Relaxed structures from a DFT study of the aqueous equilibrium [Y(HSO4)(H2O)8]²⁺ ⇌ [Y(SO4)(H2O)7]⁺ + H2O + H⁺; ligand, in any protonation state: sulfate

They can include metastable forms and fragments. Learned potentials proposed many of the starting structures.

A dissolved species (15 H, 11 O, 1 S and 1 Y atoms, charge +2, singlet), relaxed in B3LYP-D4 in a continuum of water:
28
pbc="F F F"
Y 0.427 -0.232 0.111
O -0.042 1.699 -1.138
S -1.064 2.773 -1.162
O -0.873 3.717 -2.231
O -2.429 2.034 -1.518
O -1.221 3.356 0.168
O -2.056 -0.057 0.173
O 1.467 -2.385 -0.21
O -0.405 -1.105 -1.96
O 2.347 0.246 -1.221
O -0.381 -1.574 1.925
O 0.018 1.471 1.719
O 2.263 -0.269 1.646
H 1.056 -3.16 0.206
H -2.43 0.124 1.052
H 2.129 0.069 2.545
H -0.376 1.221 2.569
H 3.103 -0.363 -1.208
H 0.242 -2.179 2.359
H -0.616 -2.05 -2.031
H 2.766 -1.094 1.739
H -1.209 -2.069 1.824
H -2.503 -0.861 -0.141
H -1.124 -0.634 -2.412
H -2.516 1.237 -0.928
H 1.697 -2.659 -1.113
H 2.215 0.493 -2.151
H -0.484 2.251 1.388

A dissolved species (17 H, 12 O, 1 S and 1 Y atoms, charge +2, singlet), relaxed in B3LYP-D4 in a continuum of water:
31
pbc="F F F"
Y 0.266 -0.078 0.373
O -0.075 -0.634 -1.992
S -0.868 -0.144 -3.138
O -2.387 -0.413 -2.741
O -0.669 -0.906 -4.345
O -0.711 1.302 -3.287
O -0.431 1.596 1.98
O 1.399 -1.177 2.199
O -0.18 -2.433 -0.023
O 2.302 -0.843 -0.684
O 0.501 1.933 -0.919
O -2.101 0.543 -0.258
O -1.443 -0.961 1.94
O 2.225 1.201 1.162
H -2.52 -0.078 -1.81
H 0.023 2.453 1.947
H -1.377 1.802 2.044
H 1.004 -1.996 2.536
H 2.344 -1.365 2.088
H -0.08 -2.65 -0.964
H 0.347 -3.087 0.463
H 2.213 -0.929 -1.647
H 3.072 -0.272 -0.533
H 0.071 1.918 -1.806
H 0.224 2.758 -0.492
H -2.644 0.175 0.461
H -2.261 1.502 -0.246
H -1.381 -0.699 2.873
H -1.544 -1.926 1.942
H 2.352 2.075 0.761
H 2.329 1.332 2.118

A dissolved species (13 H, 10 O, 1 S and 1 Y atoms, charge +2, singlet), relaxed in B3LYP-D4 in a continuum of water:
25
pbc="F F F"
Y -0.108 0.261 -0.159
O 0.277 -0.162 2.243
S -0.647 -1.308 2.386
O -1.436 -1.325 1.131
O -1.397 -1.376 3.603
O 0.245 -2.616 2.38
O -0.57 2.33 0.921
O 1.338 -1.734 0.008
O 2.098 1.095 0.196
O -2.253 0.999 -0.818
O 0.52 1.32 -2.167
O -0.912 -1.26 -1.825
H 1.259 -2.35 -0.74
H 1.434 1.296 -2.496
H -0.361 -1.42 -2.608
H 2.271 2.016 -0.06
H 0.054 2.622 1.605
H -2.636 1.874 -0.651
H -2.686 0.646 -1.611
H -0.054 1.255 -2.947
H -1.216 -2.134 -1.529
H 2.288 -1.547 0.097
H 2.46 0.998 1.092
H -0.774 3.117 0.39
H 0.804 -2.599 1.56

A dissolved species (15 H, 11 O, 1 S and 1 Y atoms, charge +2, singlet), relaxed in B3LYP-D4 in a continuum of water:
28
pbc="F F F"
Y 0.171 0.417 -0.112
O 0.323 -1.168 1.598
S 0.056 -2.612 1.806
O 0.357 -3.06 3.14
O -1.524 -2.756 1.679
O 0.653 -3.401 0.733
O 0.695 1.519 1.965
O -1.811 1.549 0.569
O 2.539 0.528 -0.145
O 1.002 -1.522 -1.25
O -0.429 0.756 -2.394
O -1.792 -1.109 -0.454
O 0.676 2.722 -0.622
H -1.822 -2.244 0.877
H 1.109 0.982 2.659
H 1.201 2.346 1.922
H -2.527 1.718 -0.064
H -1.713 2.363 1.09
H 3.043 0.078 -0.842
H 3.034 1.329 0.086
H 0.967 -2.341 -0.703
H 0.593 -1.748 -2.1
H -1.046 0.14 -2.821
H -0.673 1.643 -2.702
H -2.664 -0.681 -0.48
H -1.732 -1.625 -1.277
H -0.066 3.289 -0.888
H 1.38 2.89 -1.269

A dissolved species with 12 outer waters (39 H, 23 O, 1 S and 1 Y atoms, charge +2, singlet), relaxed in B3LYP-D4 in a continuum of water:
64
pbc="F F F"
Y 0.562 -0.124 0.357
O 1.418 -1.808 1.705
S 1.278 -3.241 2.034
O 1.919 -3.566 3.293
O -0.271 -3.456 2.287
O 1.67 -4.071 0.905
O 1.654 0.763 2.306
O -1.106 0.506 1.928
O 2.732 0.325 -0.418
O 1.268 -2.011 -1.172
O -0.666 0.315 -1.634
O -1.209 -1.881 0.421
O 0.5 2.311 0.096
H -0.785 -2.905 1.607
H 2.1 0.203 2.985
H 1.957 1.689 2.408
H -1.986 0.888 1.672
H -0.727 1.109 2.586
H 2.987 0.038 -1.323
H 3.219 1.164 -0.231
H 1.65 -2.739 -0.644
H 0.493 -2.426 -1.623
H -1.374 -0.267 -2.005
H -0.075 0.607 -2.389
H -2.152 -1.551 0.445
H -1.181 -2.447 -0.389
H -0.412 2.609 -0.115
H 1.041 2.64 -0.667
O 2.19 3.439 1.954
H 1.422 3.301 1.356
H 2.007 4.239 2.469
O -3.451 1.521 1.05
H -4.027 2.096 1.577
H -3.097 2.066 0.304
O -1.047 -3.13 -2.018
H -1.772 -2.568 -2.381
H -1.271 -4.053 -2.202
O -2.048 2.614 -0.957
H -2.279 3.218 -1.678
H -1.678 1.801 -1.377
O -2.821 -1.16 -2.429
H -3.308 -1.095 -1.568
H -3.418 -0.84 -3.12
O 1.043 1.167 -3.495
H 1.443 1.931 -3.023
H 1.743 0.479 -3.469
O -3.718 -1.026 0.12
H -4.486 -1.545 0.459
H -3.797 -0.113 0.481
O 2.936 -0.785 -2.936
H 2.394 -1.453 -2.456
H 3.662 -1.264 -3.362
O 3.955 2.724 -0.001
H 3.506 3.109 0.788
H 4.908 2.825 0.139
O 2.084 3.235 -1.932
H 2.908 3.17 -1.397
H 1.985 4.171 -2.162
O -5.813 -2.574 0.988
H -5.991 -2.509 1.94
H -6.657 -2.344 0.567
O 2.851 -0.861 4.201
H 2.58 -0.68 5.114
H 2.561 -1.778 4.031

A dissolved species with 12 outer waters (41 H, 24 O, 1 S and 1 Y atoms, charge +2, singlet), relaxed in B3LYP-D4 in a continuum of water:
67
pbc="F F F"
Y 0.376 0.179 -0.309
O -0.285 -0.201 -2.618
S -1.152 0.325 -3.683
O -2.598 0.392 -3.052
O -1.263 -0.593 -4.805
O -0.77 1.685 -4.054
O -0.027 1.888 1.389
O 1.769 -0.838 1.409
O -0.161 -2.192 -0.724
O 2.197 -0.6 -1.633
O 0.331 2.293 -1.488
O -2.056 0.686 -0.572
O -0.861 -0.78 1.667
O 2.52 1.563 0.078
H -2.49 0.549 -2.042
H 0.684 1.912 2.063
H -0.865 1.786 1.89
H 1.161 -1.373 1.945
H 2.569 -1.394 1.228
H -0.37 -2.378 -1.667
H 0.596 -2.793 -0.512
H 2.14 -1.418 -2.188
H 3.129 -0.52 -1.344
H 0.005 2.306 -2.409
H -0.015 3.108 -1.054
H -2.703 0.097 -0.092
H -2.326 1.601 -0.289
H -1.486 -0.129 2.052
H -1.397 -1.581 1.496
H 2.391 2.402 -0.391
H 2.627 1.791 1.028
O -2.348 -2.976 0.737
H -2.256 -3.839 1.167
H -1.59 -2.892 0.111
O -2.906 3.057 0.361
H -3.706 3.411 -0.055
H -2.185 3.702 0.168
O 2.312 1.509 2.797
H 2.275 0.547 2.613
H 2.849 1.632 3.593
O -3.938 -0.682 0.797
H -3.71 -0.206 1.617
H -3.526 -1.567 0.886
O 3.978 -2.273 0.798
H 4.568 -2.537 1.519
H 4.432 -1.543 0.315
O -2.54 1.29 2.508
H -2.881 1.977 1.897
H -2.733 1.593 3.427
O 4.702 -0.011 -0.536
H 5.409 0.345 -1.095
H 4.129 0.747 -0.28
O 2.014 -3.819 -0.368
H 1.972 -4.712 0.006
H 2.771 -3.369 0.074
O -0.645 -3.027 -3.405
H -1.112 -3.835 -3.663
H -0.943 -2.33 -4.025
O -0.694 4.558 -0.28
H -0.166 4.873 0.471
H -0.8 5.33 -0.859
O 2.117 -2.952 -3.019
H 1.173 -3.03 -3.28
H 2.161 -3.441 -2.168
O -3 2.01 5.118
H -3.87 1.722 5.438
H -2.979 2.964 5.297
